Simulation summary

crystal; symmetry; functional; result
chromium uranium selenide CrUSe₃; Pnma; DFT-r2SCAN; "mean Bader charge (Cr) 1.17 e; mean Bader charge (U) 1.94 e; mean Bader charge (Se) -1.04 e"
thallium vanadium oxide TlV₂O₆; C2/m; DFT-r2SCAN; "mean Bader charge (Tl) 1.37 e; mean Bader charge (V) 2.28 e; mean Bader charge (O) -0.99 e"
nickel vanadium oxide NiV₉O₁₅; P1̄; r2SCAN+U; "mean Bader charge (Ni) 1.31 e; mean Bader charge (V) 1.97 e; mean Bader charge (O) -1.27 e"
aluminum zirconium selenide AlZr₄Se₈; F4̄3m; DFT-r2SCAN; "mean Bader charge (Al) 2.20 e; mean Bader charge (Zr) 1.85 e; mean Bader charge (Se) -1.20 e"
nickel zinc sulfide Ni₅ZnS; P4/mmm; DFT-r2SCAN; "mean Bader charge (Ni) 0.07 e; mean Bader charge (Zn) 0.33 e; mean Bader charge (S) -0.71 e"
Nd2MgRuO6; P21/c; DFT-r2SCAN; "mean Bader charge (Nd) 2.21 e; mean Bader charge (Mg) 1.75 e; mean Bader charge (Ru) 1.80 e; mean Bader charge (O) -1.33 e"
strontium platinum zinc silicide Sr₂Pt₄ZnSi₃; P4̄m2; DFT-r2SCAN; "mean Bader charge (Sr) 1.42 e; mean Bader charge (Pt) -1.37 e; mean Bader charge (Zn) 0.43 e; mean Bader charge (Si) 0.74 e"
lithium protactinium chloride Li₂PaCl₆; P4₂/mnm; DFT-r2SCAN; "mean Bader charge (Li) 0.92 e; mean Bader charge (Pa) 2.52 e; mean Bader charge (Cl) -0.73 e"
ZrTaAl; Imma; DFT-r2SCAN; "mean Bader charge (Zr) 1.21 e; mean Bader charge (Ta) -0.95 e; mean Bader charge (Al) -0.26 e"
C20H14N4O4; P-1; r2SCAN+rVV10; "mean Bader charge (C) 0.12 e; mean Bader charge (H) 0.10 e; mean Bader charge (O) -0.50 e; mean Bader charge (N) -0.47 e"
SrLaZnGa intermetallic; F4̄3m; DFT-r2SCAN; "mean Bader charge (Sr) 1.27 e; mean Bader charge (La) 1.23 e; mean Bader charge (Zn) -0.97 e; mean Bader charge (Ga) -1.53 e"
Sr₂AgAl₇ intermetallic; P4̄m2; DFT-r2SCAN; "mean Bader charge (Sr) 1.33 e; mean Bader charge (Ag) -1.28 e; mean Bader charge (Al) -0.20 e"
IrCu₂Ga₈ intermetallic; C2/m; DFT-r2SCAN; "mean Bader charge (Ir) -1.33 e; mean Bader charge (Cu) -0.14 e; mean Bader charge (Ga) 0.20 e"
strontium cerium neptunium sulfide Sr₂CeNpS₆; P2₁/c; r2SCAN+rVV10; "mean Bader charge (Sr) 1.57 e; mean Bader charge (Ce) 1.97 e; mean Bader charge (Np) 2.05 e; mean Bader charge (S) -1.19 e"
ScPd₈Cu₂ intermetallic; C2/m; DFT-r2SCAN; "mean Bader charge (Sc) 1.67 e; mean Bader charge (Pd) -0.27 e; mean Bader charge (Cu) 0.26 e"
Cs₃IBr₂; P3̄m1; r2SCAN+rVV10; "mean Bader charge (Cs) 0.83 e; mean Bader charge (I) -0.81 e; mean Bader charge (Br) -0.84 e"